1. bare amorphous InGaZnO4, reaction Ta(NMe2)5 → Ta(NMe2)4* + NMe2* (dissociative adsorption), 1.16 nm² cell: r²SCAN+rVV10 (remark: not checked against measurements; one patch of a glass that a learned potential made; other bonds change too) reaction energy (from the separated reactants to the product) -3.79 eV